(NH₄)₂Fe₃(P₂O₇)₂·2H₂O [P2₁/c] by r2SCAN+U+rVV10 shifted to the HSE06 gap -> n(0) 1.63, high-frequency relative permittivity 2.66, n(589 nm) 1.65, double refraction at long wavelengths 0.011, optical birefringence at 589 nm 0.011, V_d 62
Sr₂LaMg [P4mm] by r2SCAN meta-GGA -> μ_La 0.36 Bohr magnetons
CaAg₃F₁₂ [R3̄c] by HSE06 hybrid DFT -> calculated single-spin-channel band gap 4.14 eV
Au2Zn3 [Cmcm] by r2SCAN meta-GGA -> unscreened Drude plasma energy 7.80 eV, lowest principal unscreened plasma frequency 6.63 eV, −Re(ε)/Im(ε) at a wavelength of 633 nm 1.0, solar absorptance α_s (opaque) 23 %, T_lum (film thickness 10 nm) 26 %, hyperbolic bandwidth 0.00 eV